{"formula": "IrRhIn2", "sg": "Fm-3m", "case": "(110) surface, 11.3 Å film", "xc": "PBEsol", "density of states within about 0.2 eV of the Fermi level [states/eV per atom]": 0.457}
{"formula": "Hf1 Pt2", "case": "(101) surface slab, approximately 13 Å in thickness, {301}-oriented in the parent tetragonal frame, copper in place of the outermost platinum", "xc": "HSE06", "density of states within about 0.2 eV of the Fermi level [states/eV per atom]": 0.353}
{"formula": "Mg7Sn", "sg": "I4/mmm", "case": "(100) surface, 4.5 Å film", "xc": "HSE06", "remark": "doubtful", "density of states within about 0.2 eV of the Fermi level [states/eV per atom]": 0.538}
{"formula": "trigonal tantalum hemicarbide(101̄1) surface", "sg": "P3̄1m, no. 162", "case": "10.1 Å thick", "xc": "PBEsol", "density of states within about 0.2 eV of the Fermi level [states/eV per atom]": 0.501}
{"formula": "monoclinic Mn2 S6 Ti1", "sg": "C2/m, no. 12", "case": "free-standing 2D crystal, 2 monolayers", "xc": "LDA", "density of states within about 0.2 eV of the Fermi level [states/eV per atom]": 0.350, "spin polarisation near the Fermi level [%]": -29.10, "largest spin moment on one atom [μB]": 2.665}
{"formula": "rhombohedral Ag1 Mg1 Pd1 Sr1", "sg": "R3m, no. 160", "xc": "HSE06", "density of states within about 0.2 eV of the Fermi level [states/eV per atom]": 0.342, "mean Fermi velocity [10⁵ m/s]": 8.708}
{"formula": "tetragonal lanthanum platinum borocarbide(100) surface", "sg": "I4/mmm, no. 139", "case": "3.8 Å thick", "xc": "PBEsol", "density of states within about 0.2 eV of the Fermi level [states/eV per atom]": 0.376}
{"formula": "CoAu3Cu2Sn6", "sg": "C2/m", "case": "(100) surface, 19.4 Å film", "xc": "r2SCAN+rVV10", "density of states within about 0.2 eV of the Fermi level [states/eV per atom]": 0.441}
{"formula": "tetragonal Co4 Cu1 Pt5(110) surface", "sg": "P4/mmm, no. 123", "case": "7.6 Å thick", "xc": "PBEsol", "density of states within about 0.2 eV of the Fermi level [states/eV per atom]": 1.247, "spin polarisation near the Fermi level [%]": -57.84, "largest spin moment on one atom [μB]": 2.054}
{"formula": "tetragonal C2 Fe1 Sc1(100) surface", "sg": "P4/nmm, no. 129", "case": "6.6 Å thick", "xc": "HSE06", "density of states within about 0.2 eV of the Fermi level [states/eV per atom]": 0.170, "spin polarisation near the Fermi level [%]": 8.58, "largest spin moment on one atom [μB]": 3.070}
{"formula": "rhombohedral Nb3 Pt2 V3", "sg": "R32, no. 155", "xc": "HSE06", "density of states within about 0.2 eV of the Fermi level [states/eV per atom]": 0.998}
{"formula": "tetragonal Ni2 Sc1 Zr2(100) surface", "sg": "P4/mbm, no. 127", "case": "7.3 Å thick", "xc": "HSE06", "density of states within about 0.2 eV of the Fermi level [states/eV per atom]": 0.632}
{"formula": "tetragonal Pd3 Ti4 V1(110) surface", "sg": "P4/mmm, no. 123", "case": "4.1 Å thick", "xc": "PBEsol", "density of states within about 0.2 eV of the Fermi level [states/eV per atom]": 1.354, "spin polarisation near the Fermi level [%]": 4.88, "largest spin moment on one atom [μB]": 0.686}
{"formula": "tetragonal Fe1 Pt2 Zn1(110) surface", "sg": "P4/mmm, no. 123", "case": "7.8 Å thick", "xc": "WC", "density of states within about 0.2 eV of the Fermi level [states/eV per atom]": 0.725, "largest spin moment on one atom [μB]": 3.006}
{"formula": "cubic Al1 Ir1 Mn2", "sg": "F4̄3m, no. 216", "xc": "LDA", "density of states within about 0.2 eV of the Fermi level [states/eV per atom]": 1.498, "mean Fermi velocity [10⁵ m/s]": 1.516, "spin polarisation near the Fermi level [%]": -34.58, "largest spin moment on one atom [μB]": 3.138}
{"formula": "cubic Au1 Pd1 Sc1 Zn1(110) surface", "sg": "F4̄3m, no. 216", "case": "13.5 Å thick", "xc": "LDA", "density of states within about 0.2 eV of the Fermi level [states/eV per atom]": 0.541}
{"formula": "monoclinic Cu1 Pt5(100) surface", "sg": "C2/m, no. 12", "case": "11.6 Å thick", "xc": "r²SCAN", "density of states within about 0.2 eV of the Fermi level [states/eV per atom]": 1.189}
{"formula": "C40 TiSi2", "sg": "P6222", "xc": "HSE06", "density of states within about 0.2 eV of the Fermi level [states/eV per atom]": 0.326}
{"formula": "monoclinic Pd2 Pt2 Sn1(001) surface", "sg": "C2/m, no. 12", "case": "13.3 Å thick", "xc": "HSE06", "density of states within about 0.2 eV of the Fermi level [states/eV per atom]": 0.458}
{"formula": "Au1 Pd1 Sb1 Sn1", "case": "(112̄0) surface slab, ca. 8 Å thick, outermost tin exchanged for indium", "xc": "HSE06", "density of states within about 0.2 eV of the Fermi level [states/eV per atom]": 0.365}
{"formula": "tetragonal P1 Sc1 Ti1", "sg": "P4/nmm, no. 129", "xc": "r²SCAN", "density of states within about 0.2 eV of the Fermi level [states/eV per atom]": 0.857}
{"formula": "hexagonal Au4 Ba1 La1(112̄0) surface", "sg": "P6/mmm, no. 191", "case": "7.1 Å thick", "xc": "PBEsol", "remark": "doubtful", "density of states within about 0.2 eV of the Fermi level [states/eV per atom]": 0.520}
{"formula": "V4ZnC2S", "sg": "P-6m2", "xc": "r2SCAN+D3(BJ)-ATM", "density of states within about 0.2 eV of the Fermi level [states/eV per atom]": 0.660}
{"formula": "tetragonal Pd1 Ru4 Si5(110) surface", "sg": "P4/mmm, no. 123", "case": "6.2 Å thick", "xc": "r2SCAN+SOC", "density of states within about 0.2 eV of the Fermi level [states/eV per atom]": 0.479}
{"formula": "rhombohedral Au1 Bi1 Sn2(112̄0) surface", "sg": "R3m, no. 160", "case": "8.5 Å thick", "xc": "MVS", "remark": "doubtful", "density of states within about 0.2 eV of the Fermi level [states/eV per atom]": 0.526}
{"formula": "monoclinic Hf1 Se1 Te1", "sg": "C2/m, no. 12", "case": "free-standing 2D crystal, 3 monolayers", "xc": "LDA", "density of states within about 0.2 eV of the Fermi level [states/eV per atom]": 0.142}
{"formula": "MgYRh", "sg": "Pnma", "case": "(001) surface, 12.7 Å film", "xc": "PBEsol", "density of states within about 0.2 eV of the Fermi level [states/eV per atom]": 0.521}
{"formula": "rhombohedral Cu2 Mg1 Zn4(0001) surface", "sg": "R3̄m, no. 166", "case": "6.2 Å thick", "xc": "r²SCAN", "remark": "doubtful", "density of states within about 0.2 eV of the Fermi level [states/eV per atom]": 0.376}
{"formula": "tetragonal Ba1 Ir1 Rh1 Si2(100) surface", "sg": "I4̄m2, no. 119", "case": "4.1 Å thick", "xc": "WC", "density of states within about 0.2 eV of the Fermi level [states/eV per atom]": 0.517}
{"formula": "monoclinic Cu2 Ge1 Pd6(100) surface", "sg": "C2/m, no. 12", "case": "8.0 Å thick", "xc": "HISS", "remark": "doubtful", "density of states within about 0.2 eV of the Fermi level [states/eV per atom]": 0.233}
{"formula": "orthorhombic Cu2 Sc2 Sn1(110) surface", "sg": "Cmmm, no. 65", "case": "15.8 Å thick", "xc": "vdW-DF3-opt1", "density of states within about 0.2 eV of the Fermi level [states/eV per atom]": 0.808}
{"formula": "monoclinic Cu7 Ni3(010) surface", "sg": "C2/m, no. 12", "case": "5.3 Å thick", "xc": "HSE06", "density of states within about 0.2 eV of the Fermi level [states/eV per atom]": 0.315}